Simulation summary

crystal; space group; functional; net spin moment [μB per atom]
K2U3Te4O18; P-1; HSE06; 0.00
CaCuGe2O6; C2/c; r²SCAN; 0.00
SrRhSn4; I4/mcm; r2SCAN+rVV10; 0.00
Mg8Hg7CdSi16As32; I-4; r2SCANh; 0.00
Y3Pt7Si4; C2/m; r²SCAN; 0.00
V5O9; P1; r2SCAN+U; 0.50
AgBi3; R-3m; r2SCAN+rVV10; 0.00
Sr2CrO4; I4/mmm; r2SCAN+U; 0.00